First-principles data

Ca2RhC2 (P-3m1) by DFT (r2SCAN) => imaginary dielectric function ε2 (interband only) at 0.5 eV 6.2, imaginary dielectric function ε2 (interband only) at 0.75 eV 7.2, imaginary dielectric function ε2 (interband only) at 1 eV 12, imaginary dielectric function ε2 (interband only) at 1.25 eV 7.6, imaginary dielectric function ε2 (interband only) at 1.5 eV 5.3, imaginary dielectric function ε2 (interband only) at 2 eV 9.8
Zr6SnO2F22 (P6_3mc) by DFT (r2SCAN) => elastic modulus c11 194 GPa, elastic modulus c12 120 GPa, elastic modulus c13 42.6 GPa, elastic modulus c33 266 GPa, elastic modulus c44 42.8 GPa
Ag2V3SbS6 (Amm2) by DFT (r2SCAN) => electric field gradient Vzz at Ag -5.46 ×10²¹ V/m², η of the EFG at Ag 0.71, electric field gradient Vzz at Sb 46.8 ×10²¹ V/m², η of the EFG at Sb 0.01, abs(CQ) for Sb 614 MHz, highest zero-field quadrupole resonance frequency of the Sb nuclei 184 MHz
LaAg2Sn (P6_3/mmc) by DFT (r2SCAN) => electric field gradient Vzz at La 2.54 ×10²¹ V/m², η of the EFG at La 0.00, abs(CQ) for La 12.7 MHz, highest zero-field quadrupole resonance frequency of the La nuclei 2.72 MHz, electric field gradient Vzz at Ag 0.28 ×10²¹ V/m², η of the EFG at Ag 0.00